DFT results

crystal  space group  system  theory  remark  result  lab value
GaAlN2  P3m1  (11-20) surface, 9.5 Å film  DFT-LDA  doubtful: it includes the strain energy of another functional's geometry  surface energy per unit area 2.22 J/m^2  -
tetragonal RuCoGa2 (110)  P4/mmm, No. 123  6.2 Å film  DFT (PBE)  doubtful: it includes the strain energy of another functional's geometry  surface energy per unit area 1.46 J/m^2  -
cubic cadmium(II) selenide  F-43m, No. 216  -  HSEsol  -  computed energy gap 1.33 eV  band gap 1.67 eV (zincblende)
cubic KRbAu2 (110)  Fm-3m, No. 225  5.8 Å film  DFT (PBE)  -  computed direct gap E_g,dir 1.118 eV  -
rock-salt baria (110)  Fm-3m, No. 225  11.9 Å film  PBE+D4  -  E_vac − E_CBM 1.07 eV  BaO (Fm-3m): electron affinity 1.3 eV
zinc-blende SiGe  -  -  GFN1-xTB (tight binding)  -  mean atomic volume 23.1 Å3/atom  -
orthorhombic TiPtSi2 (100)  Pmn2_1, No. 31  8.0 Å film  DFT-LDA  -  density of states within about 0.2 eV of the Fermi energy 0.501 states/eV per atom  -
monoclinic TaNSe (010)  P2_1/c, No. 14  11.5 Å film  DFT (PBEsol)  -  surface energy per unit area 0.90 J/m^2  -